[r2SCANh] monoclinic ClF32K15N16O16 [#8]: calculated band gap = 3.41 eV